We ran hybrid DFT (HSE06) on SrHgF₅ (space group C2/c, #15) and found that its sizes of the largest moments within atomic spheres (Hg) is 0.36 μB and its sizes of the largest moments within atomic spheres (F) is 0.17 μB.